Simulation summary

Within r2SCAN, the nitrogen–nitrogen complex (N$_{O}$–N$_{O}$) in monoclinic indium gallium zinc oxide (InGaZnO$_4$) (No. 10) (Ga and Zn ordered in rows, charge +1, Ci but nearly C2h symmetry, local vibrational mode: the 3rd highest of 3 found about its light atoms) (remark: its lab check passed, but had no case like this; the defect has a further local mode, which wasn't calculated) is found to have a harmonic wavenumber ν̃ of 744 cm⁻¹ and a harmonic wavenumber ν̃ with both of the defect's nitrogen-14 atoms replaced by nitrogen-15 of 725 cm⁻¹.

the gas-phase reaction HfI4 + Si(OH)(NH2)3 → Hf(OSi(NH2)3)I3 + HI (second reactant: a molecular model of a silanol on nitride; surface modeled: silicon nitride) was studied in ωB97X-D3(BJ) (remark: another of the model's groups binds in the highest saddle, which may lie too low), where its activation entropy ΔS‡ at 298 K and 1 bar for the singlet pathway from isolated reactants equals -192.4 J/(mol K) and its ZPE correction to the singlet barrier height measured from the isolated reactants equals -8.1 kJ mol⁻¹.

Within scalar-relativistic Hartree-Fock, the K–Cu pair (neutral atoms, isolated) (lowest-energy state found, with respect to the isolated atoms) (remark: not checked against measurements) is found to have an energy relative to the separated atoms at R = 1.8 Å of 4.086 eV, an energy relative to the separated atoms at R = 2 Å of 2.320 eV and an energy relative to the separated atoms at R = 2.2 Å of 1.299 eV.

the reaction [TeO$_2$(OH)]⁻ + H$_2$O ⇌ [TeO$_2$(OH)$_2$]²⁻ + H⁺ in aqueous solution was studied in r2SCAN-D4/SMD//B3LYP-D4 with no outer waters and a literature proton hydration energy (remark: the same calculation in ωB97M-V/SMD missed its lab check; the method's mean absolute error on like measurements is 4.0 log units), where its acid dissociation exponent at 25 °C equals 20.0.

Within RPBE on rescaled r2SCAN geometries, a freestanding (110) thin film (t = 0.67 nm) of cubic wolfram (W) (No. 229) (thickness: 3 atomic layers, adsorbate: N (ordered, top side only), coverage: 7 atoms/nm²) (remark: this method missed its lab check on elements' work functions) is found to have a mean work function φ (upper and lower surfaces) of 5.09 eV.

Within r2SCAN, silicon-site nickel (Ni$_{Si}$) in 4H-carborundum (No. 186) (h configuration on the Si sublattice, M(q = 0) = 2 μ_B, M(q = -1) = 3 μ_B) (remark: such values missed their lab check) is found to have a relaxation energy in charge state 0, from the equilibrium geometry of charge state -1 of 0.24 eV, a S$_{HR}$ in charge state 0, from the geometry of charge state -1 of 3.4, an effective phonon frequency ħΩ for charge state 0 in the 0/-1 configuration coordinate diagram of 55 meV, a relaxation energy in charge state -1, from the equilibrium geometry of charge state 0 of 0.27 eV, a S$_{HR}$ in charge state -1, from the geometry of charge state 0 of 3.7 and an effective phonon frequency ħΩ for charge state -1 in the 0/-1 configuration coordinate diagram of 60 meV.

gaseous GaI2⁻ (singlet, anion of: gallium diiodide) was studied in ωB97X-D3(BJ), where its zero-point energy equals 0.025 eV.

Within RPBE//PBE0-D3(BJ), the gas-phase reaction Al(CH3)2Cl → Al(CH2)Cl + CH4 (remark: the same calculation in ωB97M-V missed its lab check on main-group barriers) is found to have a single-step activation enthalpy at 298 K of 307.6 kJ mol⁻¹.

A Si atom (bonded to O and 3 C) of intact adsorbed SiMe3(OEt) on amorphous HfO2 with 6.7 OH per nm² (coverage 0.84 per nm²) was studied in PBEsol ΔSCF on r2SCAN+rVV10 geometries (remark: its lab check passed, but had no case like this; one small patch, and a learned potential made the glass), where its Si 2p3/2 XPS peak position on a binding-energy scale zeroed at the adsorbate-free surface's vacuum level and calibrated with one measured line equals 105.72 eV.

Within PBEsol on r2SCAN geometries, copper diffusing interstitially in cubic titanium(III) nitride (TiN) (No. 225) (remark: not checked against measurements) is found to have a 3D migration barrier of 1.27 eV and an E$_{sol}$ of Cu at the highest saddle point (μ_Cu = E$_{bulk}$) of 8.94 eV.

Within ωB97M-V//r2SCAN+rVV10, the reaction Ni* + F* + SiCl4(g) → NiCl* + SiFCl3(g) at a top Ni atom (originally bonded to 5 F) on (110) NiF$_2$ surface (in-plane supercell area: 1.20 nm2) (remark: not checked against measurements; a state may be metastable) is found to have a reaction energy for uptake of the ligand of -0.47 eV.

Within scalar-relativistic r2SCAN, the Ne–Ta pair (neutral atoms, isolated) (spin-polarized (unrestricted), lowest state found) is found to have a N$_α$ − N$_β$ at R = 0.25 Å of 1, a N$_α$ − N$_β$ at R = 0.3 Å of 1, a N$_α$ − N$_β$ at R = 0.35 Å of 1, a N$_α$ − N$_β$ at R = 0.4 Å of 1, a N$_α$ − N$_β$ at R = 0.45 Å of 1 and a N$_α$ − N$_β$ at R = 0.5 Å of 1.

Within transition-state theory on r2SCAN+rVV10 (no better than guessing on published processes), the initial uptake of (cyclopentadienyl)tris(dimethylamido)hafnium with no inhibitor on pair of bare Cu(111) and, as its reference, amorphous TiO$_2$ with 4.1 OH/nm² (10 Pa precursor partial pressure) (remark: this method missed its lab check on sticking probabilities; first steps on ideal surfaces, not a film's selectivity; one patch of a glass that a learned potential made; this approach missed its lab check on selectivity; uptake on Cu(111) may be too high; uptake on TiO2 may be too high) is found to have a log10 of the Cu(111)/TiO$_2$ uptake rate ratio at 150 °C of 0.0, a log10 of the Cu(111)/TiO$_2$ uptake rate ratio at 250 °C of -0.1 and a log10 of the Cu(111)/TiO$_2$ uptake rate ratio at 350 °C of -0.8.

Within transition-state theory on HSE06-D3(BJ)//r2SCAN+rVV10, (1-ethyl-1,4-cyclohexadiene)(ethylbenzene)ruthenium adsorbed on Cu2O(100) with 5.6 bridging OH per nm² (a model of copper's native oxide) (1.43 nm² cell) (remark: not checked against measurements; crowded by its periodic images) is found to have an Arrhenius activation energy for molecular desorption (250 °C) of 1.24 eV, a base-10 logarithm of the rate constant for desorption of the intact molecule in s⁻¹ at 150 °C of 3.8, a base-10 logarithm of the rate constant for desorption of the intact molecule in s⁻¹ at 250 °C of 6.7, a base-10 logarithm of the rate constant for desorption of the intact molecule in s⁻¹ at 350 °C of 8.6 and a base-10 logarithm of the rate constant for desorption of the intact molecule in s⁻¹ at 450 °C of 10.0.

An O atom (neighbours Zn at 1.91 Å (which has 4 O), In at 2.10 Å (6 O), In at 2.24 Å (5 O), In at 2.36 Å (6 O); 3.84 Å from the defect) at an O vacancy holding one H (charge -1; as H on metal; the missing O was bonded to 2 In and 2 Ga; nearest metals Ga at 1.8 Å, Ga at 2.2 Å, In at 2.3 Å, In at 2.3 Å and Ga at 3.4 Å) in amorphous InGaZnO_x (In/Ga/Zn molar ratio 4/1/1) was studied in HSE06 on r2SCAN geometries (remark: such values missed their lab check; a learned potential made the glass; the structure isn't a minimum in HSE06; it may ionize in a larger cell; metals trap two of the electrons, and in HSE06 such forms are almost never as stable as charge +1), where its ¹⁷O quadrupole coupling C_Q (eQV_zz/h) equals -4.67 MHz and its asymmetry η$_Q$ of the quadrupole coupling tensor equals 0.57.

Within transition-state theory on r2SCAN+rVV10, the reaction NMe2* → MeN=CH2* + H* (ligand's decomposition on a metal; following HNMe2 → NMe2* + H) on Ru(0001) surface, no adsorbates or surface termination groups (1.01 nm² simulation cell) is found to have a log₁₀ of the first-order rate constant for barrier crossing at 100 °C, in s⁻¹ of 8.4, a log₁₀ of the first-order rate constant for barrier crossing at 200 °C, in s⁻¹ of 9.4, a log₁₀ of the first-order rate constant for barrier crossing at 300 °C, in s⁻¹ of 10.0 and a log₁₀ of the first-order rate constant for barrier crossing at 400 °C, in s⁻¹ of 10.5.

the gas-phase ion-pair formation e⁻ + IrCp(CO)(N2) → Ir(CO)(N2)⁺ + Cp⁻ + e⁻ was studied in PBE0-D3(BJ)//ωB97X-D3(BJ) (remark: not checked against measurements), where its thermodynamic threshold (T = 0 K) equals 10.08 eV.

The band of the bend of PH bonded to Ga, In and P (the higher in wavenumber of 2 such; one mode per cell) at the reacting site before the step PH3(g) + H* → PH2* + H2(g) (at a surface P atom; with one H on each dimer) on H-covered In0.5Ga0.5P(001)-2×2 (slab model with a cell area of 1.3 nm²) was studied in r2SCAN+rVV10 (remark: not checked against measurements), where its surface-normal component of the infrared intensity per cell equals 0.0 km/mol.

An O atom (bonded to 2 In and 2 Zn at 2.04 to 2.18 Å) in amorphous InGaZnO_x (In/Ga/Zn molar ratio 1/1/4) (pristine, quenched model 1) was studied in r2SCAN with semicore states (remark: such values missed their lab check; a learned potential made the glass; the sign means little, as η is near 1), where its ¹⁷O quadrupole coupling C_Q (eQV_zz/h) equals 2.64 MHz.

Within r2SCAN+rVV10, SF$_6$/graphene (freestanding) (adsorbed as the whole molecule, 0.77 per square nanometre) is found to have a closest nonbonded contact between adsorbate F and surface C of 3.25 Å and a maximum change in S–F bond length upon adsorption of -0.001 Å.

A surface N atom (bonded to 2 H and Si, and to Hf of the adsorbate; donating an H bond to N; 0.2 Å above the adsorbate-free surface's top heavy atom) beside the adsorbed product of the step N-Hf(NEtMe)3* + N2H4 → N-Hf(NEtMe)2(NHNH2)* + HNEtMe (earlier: Hf(NEtMe)4 binds at N-H and loses NEtMe as HNEtMe) on β-Si3N4(0001) with 6.0 NH2 and 6.0 NH per nm² (coverage 0.67 per nm²) was studied in PBEsol ΔSCF on r2SCAN+rVV10 geometries (remark: its lab check passed, but had no case like this; the product may have lower forms), where its N 1s XPS peak position on a binding-energy scale zeroed at the adsorbate-free surface's vacuum level and calibrated with one measured line equals 402.19 eV and its E$_B$(N 1s) − E$_B$(substrate N 1s) equals 1.64 eV.

Within PBE0-D3(BJ), gaseous AgCl(C2Me2) (C2Me2: 2-butyne) is found to have a dipole moment of the molecule, μ of 8.20 D, a highest occupied molecular orbital eigenvalue, ε$_{HOMO}$ of -6.92 eV, a calculated E$_{gap}$ (HOMO-LUMO) of 6.09 eV, a ZPE of 227.5 kJ mol⁻¹, a standard-state entropy at 298 K of 397 J/(mol K) and a harmonic frequency of the mode with the highest IR intensity of 1467 cm⁻¹.

A free-standing [110] nanowire (d = 0.45 nm) of cubic iridium (Ir) (No. 225) (3-atom repeat unit) was studied in r2SCAN (remark: the relaxation wasn't fully converged; magnetic here, unlike the bulk, perhaps spuriously), where its mean bond-length relaxation (d$_{relaxed}$ − d$_{ideal}$)/d$_{ideal}$ from the ideal cut equals -4.7 % and its maximum wire width measured from nucleus to nucleus equals 2.4 Å.

LaRuSi2 (P21/m) (r2SCAN structure, axes b < a < c) was studied in PBEsol + Boltzmann transport with a constant mean free path (remark: not checked against measurements), where its transverse orbital magnetoresistance Δρ/ρ at Bλ = 100 T nm (averaged over three axes) equals 1.1 %, its transverse orbital magnetoresistance Δρ/ρ at Bλ = 1000 T nm (averaged over three axes) equals 32 %, its ordinary (orbital) longitudinal magnetoresistance averaged over three axes at a field–mean-free-path product of 100 T nm equals 0.58 % and its ordinary (orbital) longitudinal magnetoresistance averaged over three axes at a field–mean-free-path product of 1000 T nm equals 15 %.

Within r2SCAN-D4//ωB97X-D3(BJ), the gas-phase dissociation AsH2(OMe) → AsH2 + OCH3 (remark: not checked against measurements) is found to have a ΔE$_{diss}$(0 K) of 2.59 eV.

Within binary-encounter-Bethe (BEB) theory on Hartree-Fock orbitals with an ωB97M-V threshold, gaseous Ir(PF3)2 (name: bis(trifluorophosphine)iridium) (remark: not checked against measurements; Hartree-Fock's electronic state may differ from DFT's) is found to have a total electron impact ionisation cross-section at 10 eV of 0.210 Å², a total electron impact ionisation cross-section at 12 eV of 0.805 Å², a total electron impact ionisation cross-section at 15 eV of 2.01 Å², a total electron impact ionisation cross-section at 20 eV of 4.02 Å², a total electron impact ionisation cross-section at 30 eV of 8.58 Å² and a total electron impact ionisation cross-section at 50 eV of 13.3 Å².

Within LAK on r2SCAN geometries, an O atom (bonded to 3 In and 1 Zn; to 2 In and 2 Zn without the defect; 3.05 Å from the defect) at interstitial H (charge +1; as a hydroxyl; nearest metals Zn at 2.5 Å, In at 2.7 Å, In at 2.7 Å, In at 2.7 Å and Zn at 2.9 Å) in amorphous InGaZnO_x (In/Ga/Zn molar ratio 2/1/3) (remark: such values missed their lab check; a learned potential made the glass; includes a lasting rearrangement of the glass) is found to have a ¹⁷O quadrupole coupling C_Q (eQV_zz/h) of 1.79 MHz.

an isolated pair of neutral O and Sn atoms (lowest electronic state found, relative to the separate atoms) was studied in scalar-relativistic Hartree-Fock (remark: not checked against measurements), where its energy relative to the separated atoms at R = 0.5 Å equals 823.4 eV, its energy relative to the separated atoms at R = 0.6 Å equals 462.1 eV, its energy relative to the separated atoms at R = 0.7 Å equals 272.0 eV, its energy relative to the separated atoms at R = 0.8 Å equals 166.7 eV, its energy relative to the separated atoms at R = 0.9 Å equals 105.6 eV and its energy relative to the separated atoms at R = 1 Å equals 68.24 eV.

Ca-substituted wurtzite ZnO (8.33% cation-site substitution) ((0001) thin film under +1% biaxial strain, one quasirandom Zn$_{44}$Ca$_4$O$_{48}$ supercell) was studied in PBEsol (remark: not checked against measurements), where its static k value perpendicular to the c-axis at fixed strain equals 9.77 and its static dielectric constant along c at fixed strain equals 11.09.

Within RPBE, Co substituting for Sc at the Σ5 (210)[001] symmetric tilt grain boundary in L1_2-Al$_3$Sc (1 solute atom per 1.12 nm²) (remark: not checked against measurements; the solute relaxes over 1 Å off that site) is found to have a solute binding energy at the most stable site relative to a substitutional site in bulk Al$_3$Sc, negative if bound of -0.92 eV.

Within RPBE-D3//r2SCAN+rVV10, Zr(NEtMe)4 adsorbed on bare AlN(10-10) (adsorbed as the whole molecule, 0.59 per square nanometre) (remark: not checked against measurements; partly dissociated, with a bond stretched by over 18%) is found to have an E$_{ad}$ (negative values indicate attraction to the surface) of -5.32 eV.

the gas-phase reaction Zn(OEt)2 + NH3 → Zn(NH2)(OEt) + EtOH was studied in PBE0-D3(BJ) (remark: not checked against measurements; the saddle lies below the separated products; the reactants first form a complex; the barrier from the reactants' complex may be much higher), where its H$_{TS}$ − ΣH(separated reactants) at 298 K, one step equals -13.2 kJ mol⁻¹ and its single-step activation entropy from isolated reactants at T = 298 K, p = 1 bar equals -151 J/(mol K).